{"formula": "isolated neutral Mn–Rb diatomic system", "case": "zero of energy at infinitely separated atoms, lowest electronic state obtained", "xc": "scalar-relativistic ωB97M-V", "remark": "not checked against measurements", "interaction energy (3.25 Å apart) [eV]": 0.127, "interaction energy (3.5 Å apart) [eV]": -0.024}
{"formula": "isolated neutral K–Sb diatomic system", "case": "zero of energy at infinitely separated atoms, lowest electronic state obtained", "xc": "scalar-relativistic CCSD(T)", "remark": "not checked against measurements", "interaction energy (1.2 Å apart) [eV]": 80.71, "interaction energy (1.3 Å apart) [eV]": 55.63, "interaction energy (1.4 Å apart) [eV]": 38.31, "interaction energy (1.5 Å apart) [eV]": 26.48, "interaction energy (1.6 Å apart) [eV]": 18.43, "interaction energy (1.8 Å apart) [eV]": 9.191}
{"formula": "isolated neutral S–Bi diatomic system", "case": "zero of energy at infinitely separated atoms, lowest electronic state obtained", "xc": "scalar-relativistic r2SCAN", "remark": "not checked against measurements; lacks spin-orbit coupling, which matters here", "interaction energy (1 Å apart) [eV]": 165.0, "interaction energy (1.1 Å apart) [eV]": 109.6, "interaction energy (1.2 Å apart) [eV]": 73.40, "interaction energy (1.3 Å apart) [eV]": 48.82, "interaction energy (1.4 Å apart) [eV]": 31.75, "interaction energy (1.5 Å apart) [eV]": 19.84}
{"formula": "an isolated pair of neutral Rb and Re atoms", "case": "lowest electronic state found, relative to the separate atoms", "xc": "scalar-relativistic r2SCAN", "remark": "not checked against measurements; lacks spin-orbit coupling, which matters here", "interaction energy (1.1 Å apart) [eV]": 145.4, "interaction energy (1.2 Å apart) [eV]": 94.04, "interaction energy (1.3 Å apart) [eV]": 61.72, "interaction energy (1.4 Å apart) [eV]": 40.98, "interaction energy (1.5 Å apart) [eV]": 27.16, "interaction energy (1.6 Å apart) [eV]": 17.99}
{"formula": "isolated neutral He–Cl diatomic system", "case": "zero of energy at infinitely separated atoms, lowest electronic state obtained", "xc": "scalar-relativistic MP2", "remark": "not checked against measurements", "interaction energy (0.6 Å apart) [eV]": 67.55, "interaction energy (0.7 Å apart) [eV]": 39.89, "interaction energy (0.8 Å apart) [eV]": 25.14, "interaction energy (0.9 Å apart) [eV]": 17.15, "interaction energy (1 Å apart) [eV]": 12.11, "interaction energy (1.1 Å apart) [eV]": 8.632}
{"formula": "isolated neutral Ar–Ta diatomic system", "case": "zero of energy at infinitely separated atoms, lowest electronic state obtained", "xc": "scalar-relativistic CCSD(T)", "remark": "not checked against measurements; lacks spin-orbit coupling, which matters here", "interaction energy (2.8 Å apart) [eV]": 0.238, "interaction energy (3 Å apart) [eV]": 0.144, "interaction energy (3.25 Å apart) [eV]": 0.068, "interaction energy (3.5 Å apart) [eV]": 0.022}
{"formula": "isolated neutral Mn–W diatomic system", "case": "zero of energy at infinitely separated atoms, lowest electronic state obtained", "xc": "scalar-relativistic Hartree-Fock", "remark": "not checked against measurements", "interaction energy (0.3 Å apart) [eV]": 10181.4, "interaction energy (0.35 Å apart) [eV]": 6765.2, "interaction energy (0.4 Å apart) [eV]": 4584.6, "interaction energy (0.45 Å apart) [eV]": 3188.4, "interaction energy (0.5 Å apart) [eV]": 2280.9, "interaction energy (0.6 Å apart) [eV]": 1234.8}
{"formula": "isolated neutral S–In diatomic system", "case": "zero of energy at infinitely separated atoms, lowest electronic state obtained", "xc": "scalar-relativistic Hartree-Fock", "remark": "not checked against measurements", "interaction energy (0.25 Å apart) [eV]": 8343.8, "interaction energy (0.3 Å apart) [eV]": 5571.7, "interaction energy (0.35 Å apart) [eV]": 3847.3, "interaction energy (0.4 Å apart) [eV]": 2696.2, "interaction energy (0.5 Å apart) [eV]": 1442.9, "interaction energy (0.6 Å apart) [eV]": 849.7}
{"formula": "isolated neutral O–Se diatomic system", "case": "zero of energy at infinitely separated atoms, lowest electronic state obtained", "xc": "scalar-relativistic ωB97M-V", "remark": "not checked against measurements", "interaction energy (1 Å apart) [eV]": 34.50, "interaction energy (1.1 Å apart) [eV]": 16.61, "interaction energy (1.2 Å apart) [eV]": 6.300, "interaction energy (1.3 Å apart) [eV]": 0.530, "interaction energy (1.4 Å apart) [eV]": -2.525, "interaction energy (1.5 Å apart) [eV]": -3.962}
{"formula": "isolated neutral Ti–W diatomic system", "case": "zero of energy at infinitely separated atoms, lowest electronic state obtained", "xc": "scalar-relativistic Hartree-Fock", "remark": "not checked against measurements", "interaction energy (0.7 Å apart) [eV]": 649.8, "interaction energy (0.8 Å apart) [eV]": 376.0, "interaction energy (0.9 Å apart) [eV]": 222.0}
{"formula": "isolated neutral Rb–Mo diatomic system", "case": "zero of energy at infinitely separated atoms, lowest electronic state obtained", "xc": "scalar-relativistic PBE0", "remark": "not checked against measurements", "interaction energy (1.4 Å apart) [eV]": 38.55, "interaction energy (1.5 Å apart) [eV]": 26.16, "interaction energy (1.6 Å apart) [eV]": 17.68, "interaction energy (1.8 Å apart) [eV]": 8.312, "interaction energy (2 Å apart) [eV]": 4.222, "interaction energy (2.2 Å apart) [eV]": 2.142}
{"formula": "isolated neutral Y–Pd diatomic system", "case": "zero of energy at infinitely separated atoms, lowest electronic state obtained", "xc": "scalar-relativistic Hartree-Fock", "remark": "not checked against measurements", "interaction energy (0.3 Å apart) [eV]": 10674.4, "interaction energy (0.35 Å apart) [eV]": 7281.0, "interaction energy (0.4 Å apart) [eV]": 5147.2, "interaction energy (0.45 Å apart) [eV]": 3615.2, "interaction energy (0.5 Å apart) [eV]": 2615.0, "interaction energy (0.6 Å apart) [eV]": 1483.0}